Simulation summary

At the PET-MAD-S 1.6 (machine-learned potential) level, LuLaNSeF (space group C2/m) (remark: doubtful: the cell and its end members may not have kept one structure) shows a mixing enthalpy with respect to C2/m La2NSeF and C2/m Lu2NSeF of 72.42 meV atom⁻¹.